* gas-phase reaction Si(CH3)3(OCH(CH2N(CH3)2)(CH3)) → Si(CH3)3(OC(CH2)(CH3)) + HN(CH3)2: ωB97M(2)//PBE0-D3(BJ) (remark: not checked against measurements) enthalpy of reaction at 298 K 64.2 kJ mol⁻¹
* Si(100)-(2×1):F with one F on each dimer atom, etch step (*Si)2(*SiF)Si• + SF6(g) → (*Si)2(*SiF)SiF + SF5(g) (the dangling bond taking F from SF6), 1.18 nm² surface cell: HSE06-D3(BJ)//r²SCAN+rVV10 (remark: this method missed its lab check on barriers; semilocal DFT tends to lower or remove radicals' barriers) energy barrier from the adsorbed state 0.70 eV, saddle-point energy relative to the separated reactants 0.45 eV, overall barrier including desorption (largest rise from any state to a later one) 0.70 eV
* Ti(CH3C(CH3)O) adsorbed on Si-terminated C49-TiSi2(021) (axes a < c < b): rev-vdW-DF2 (remark: this method missed its lab check) E$_f$ (vs. Ti(s), CH$_4$(g), H$_2$O(g), H$_2$(g)) 0.20 eV
* cubic BAs, Na in an interstitial position (Na$_\text{i}$), defects of charge +1 at 1 × 10²⁰ cm⁻³, no scattering by free electrons or holes: r²SCAN + T-matrix and Boltzmann transport (remark: this method missed its lab check on dopants that give free carriers) k$_L$ (T = 300 K, boundary scattering length 20 nm) 17.6 W/(m K), k$_L$ (T = 300 K, boundary scattering length 100 nm) 45.4 W/(m K), k$_L$ (T = 300 K, boundary scattering length 1000 nm) 97.9 W/(m K)
* wurtzite Al$_{0.75}$Sc$_{0.25}$N containing 8.33 at.% lanthanum relative to total cations, biaxially strained (-1%) (0001) film, single Al$_{32}$Sc$_{12}$La$_4$N$_{48}$ SQS, coherent polarization reversal through the layered hexagonal phase: r²SCAN+rVV10 volume per cation at the transition state 22.04 Å3, c/a ratio at the saddle point 1.471, calculated bandgap (at the transition state) 1.84 eV
* one germanium atom incorporated on the titanium sublattice of Al$_3$Ti at 1.3 Å below the aluminum-terminated (110) face, Ge moves off-site on relaxation: rev-vdW-DF2 (remark: this method missed its lab check on pure metals) E$_{sub}$ (Ge replacing Ti, solid Ge and Ti as references) 1.89 eV, ΔE$_{seg}$ (this site minus the equivalent site at 4.0 Å depth) -0.04 eV
* aqueous [WOF3(H2O)2], octahedral, doublet: ωB97M-V/SMD//B3LYP-D4 with 12 explicit outer waters net IAO charge on the outer-sphere waters 0.26 e
* ferroelectric LiTaO$_3$, Al in an interstitial position (Al$_\text{i}$): DFT-r2SCAN Al–O nearest-neighbour bond length for charge +2 1.83 Å